Within r²SCAN+rVV10, the reaction SiH4(g) + H* → SiH3* + H2(g) (exchange with a surface group; the molecule's Si atom gives one of its own H atoms to the leaving group, and takes the surface's) at a surface Si atom on H-covered Si(001)-2×1 (2.36 nm² cell) is found to have a transition-state interatomic distance of the Si–Si bond made in the reaction of 3.71 Å, a TS distance between the Si and H atoms that become bonded of 2.81 Å, a transition-state interatomic distance of the H–H bond made in the reaction of 1.15 Å, a TS bond length r(Si–H), shortest of 3 bonds broken in the reaction of 1.50 Å, a TS bond length r(Si–H), longest of 3 bonds broken in the reaction of 1.65 Å and a lower bound on the imaginary frequency of the transition state of 1055 cm^-1.